First-principles data

A film, in (100) orientation, of Zr2Ge (ca. 10 Å thick) was studied in HSE06, where its work function φ equals 3.67 eV.